Calculated properties

PET-OMAD-S (machine-learned potential) gives monoclinic Ta3NiSi4 (space group Pm) (-4.5% (001) biaxial strain, out-of-plane dimension fixed) a strain energy per atom of 96.39 meV atom⁻¹ and a mean in-plane normal stress in the tension-positive convention of -26.63 GPa.
r2SCAN meta-GGA gives monoclinic ordered W0.5Mo1.5N (space group Cm) (-3% (001) biaxial strain) an a-axis lattice constant of 8.865 angstrom, a b of 4.117 angstrom, a c-axis lattice parameter of 8.589 angstrom, a density of 11.67 g/cm³, an average nearest-neighbor distance ⟨dNN⟩ of 2.092 angstrom and a shortest bond length from Mo to its first coordination sphere of 2.074 angstrom.
HSE06@PBE predicts that a freestanding sheet of WSSe has a calculated band gap Eg of 2.39 eV.
DFT (PBEsol) predicts that orthorhombic Ni5AuZn6 (space group Pmmm) (+1% (100) biaxial strain) has a V/N of 12.2 A^3/atom.
revPBE predicts that low quartz (SiO2) (remark: doubtful) has a hole conductivity effective mass (directional harmonic mean) of 3.196 m₀.
optB88-vdW gives monoclinic ordered Sn0.625Ge0.375 (space group Cm) a density of electronic states g(E) within roughly 0.2 eV on either side of the Fermi level of 0.070 states/eV per atom.
When unstrained FeP2 (Pnnm) is measured, the band gap is 0.37 eV. HSE06 hybrid DFT gives marcasite-type FeP2 (+4.5% (001) biaxial strain, out-of-plane dimension fixed) a calculated band gap Eg of 1.71 eV.
rev-vdW-DF2 predicts that trigonal ordered SnSe0.5Te1.5 (space group P3m1) has a density of 6.325 g/cm³, an average nearest-neighbor distance ⟨dNN⟩ of 2.979 angstrom, an a-axis lattice constant of 4.077 angstrom, a c-axis lattice parameter of 12.75 angstrom and a mean distance d_avg of the 6 nearest atoms from the Sn site of 3.074 angstrom.